Simulation summary

(112̄4)/(112̄4) symmetric tilt interface with common [11̄00] axis between two grains of hcp Hf by r2SCAN (remark: not checked against measurements; a lower structure may exist; may depend on the cell's size; the boundary is a wide layer) → ideal fracture energy referenced to plain, relaxed crystal surfaces 3.78 J/m²
(336̄8)/(336̄8) symmetric tilt interface with common [11̄00] axis between two grains of hcp Ru by r2SCAN (remark: not checked against measurements) → ideal fracture energy referenced to plain, relaxed crystal surfaces 4.92 J/m², bulk cleavage energy on the grain boundary planes 6.97 J/m²